Formula; System; Theory; Remark; Fractional change in ideal strength under tension relative to the perfect lattice pulled identically in its smallest cell [%]
(114)[1-10] Σ9 symmetric tilt grain boundary in fcc Cu; uniaxial tension normal to the boundary at 0 K, in-plane lattice fixed, 54-site bicrystal, narrowest width 2.5 Å, boundary spacing 12 Å; RPBE; "not checked against measurements; a lower structure of the boundary may exist; the cell's two boundaries interact; the boundary gave way in part first, so it may depend much on the loading steps"; -23.8